Compound, System, Functional, Remark, Result
α-alumina, "hydrogen–lanthanum complex (H_i–La_Al), lowest-energy configuration for each charge state", HSE06 hybrid DFT, not checked against measurements, "change in formation energy at a hydrostatic volume change of -1.5% (charge -1, Fermi level at the valence band top) 575 meV; change in formation energy at a hydrostatic volume change of +1.5% (charge -1, Fermi level at the valence band top) -564 meV; change in formation energy at -2% biaxial strain in the (001) plane (charge -1, Fermi level at the valence band top) 1697 meV; change in formation energy at +2% biaxial strain in the (001) plane (charge -1, Fermi level at the valence band top) -1853 meV; change in formation energy at -1% strain under uniaxial stress along [100] in the most favourable orientation (charge -1, Fermi level at the valence band top) 217 meV; change in formation energy at +1% strain under uniaxial stress along [100] in the most favourable orientation (charge -1, Fermi level at the valence band top) -416 meV"
4H-silicon carbide, "chlorine–aluminum complex (Cl_C–Al_Si), lowest-energy configuration for each charge state", HSE06 hybrid DFT, not checked against measurements, "change in formation energy at a hydrostatic volume change of -1.5% (charge +1, Fermi level at the valence band top) 301 meV; change in formation energy at a hydrostatic volume change of +1.5% (charge +1, Fermi level at the valence band top) -297 meV; change in formation energy at -2% biaxial strain in the (001) plane (charge +1, Fermi level at the valence band top) 894 meV; change in formation energy at +2% biaxial strain in the (001) plane (charge +1, Fermi level at the valence band top) -749 meV; change in formation energy at -1% strain under uniaxial stress along [100] in the most favourable orientation (charge +1, Fermi level at the valence band top) 213 meV; change in formation energy at +1% strain under uniaxial stress along [100] in the most favourable orientation (charge +1, Fermi level at the valence band top) -141 meV"